Simulation summary

With PBEsol on HSE06 geometries, we obtain for Be_{Al}-Vac_{Al} in wurtzite AlN (charge -1, spin 3/2, about Cs symmetry, nucleus: Al with 4 N at 1.85 to 1.90 Å, 3.79 Å from the atom with the most spin, mean of 2 alike) (remark: a state with opposed spins is lower; the ground state is unsure) a ²⁷Al quadrupolar coupling constant of -3.64 MHz and a net unpaired spin inside the atomic Voronoi polyhedron of 0.003 electrons.